According to harmonic transition-state theory on RPBE//rev-vdW-DF2, the loss of one H atom from adsorbed HCOOH to the Mo(110) surface, leaving HCOO* and H*, at a CH2CHCH2 precoverage of 2.7 per nm² (cell cross-section 1.12 nm^2) (remark: the barrier may be too high, as the path starts above the reactants' lowest state) has a log10 kf(200 °C) in s⁻¹ of 12.5, a log10 kf(300 °C) in s⁻¹ of 12.8, a log10 kf(400 °C) in s⁻¹ of 13.0 and a common logarithm of the rate constant of the back reaction in s⁻¹ per site, at 300 °C and unit coverages of 0.1.

At the scalar-relativistic r2SCAN level, the isolated neutral S–Ir diatomic system (lowest-energy spin-unrestricted solution found) shows a ⟨S²⟩ at 0.7 Å of 0.76, a ⟨S²⟩ at 0.8 Å of 0.75, a ⟨S²⟩ at 0.9 Å of 3.76, a ⟨S²⟩ at 1 Å of 3.76, a ⟨S²⟩ at 1.1 Å of 3.76 and a ⟨S²⟩ at 1.2 Å of 0.76.

According to rev-vdW-DF2 with HSE06 band edges, C in an interstitial position in tetragonal TiPbO3 (each chemical potential set to the energy per atom of the pure element) (remark: a lower state may be missing; not checked against measurements) has an energy of defect formation with the Fermi level at the gap centre of 2.97 eV and a most stable charge state with the Fermi level at midgap of 4 e.

At the r2SCAN ΔSCF on r2SCAN+rVV10 geometries level, a C atom (in C5H5Co; bonded to H, 2 C and Co; one of 5 alike) of reacted CoCp(CO)2 (split into C5H5Co (on Ir) and 2 × CO (on Ir)) on bare Ir(111) (coverage 0.98 per nm²) (remark: its lab check passed, but had no case like this; other products may be lower) shows a C 1s core-level binding energy relative to EF (calibrated against one experimental peak) of 284.06 eV.